Simulation summary

SiHI₂* → SiI₂* + H* on C49 TiSi₂(021) (Si-terminated, a < c < b setting)
functional: r2SCAN+rVV10//rev-vdW-DF2
remark: the same calculation in rev-vdW-DF2 missed its lab check; the surface itself rearranges; a lower path, on which other bonds change too, may exist
transition-state energy relative to the adsorbed reactant: 0.57 eV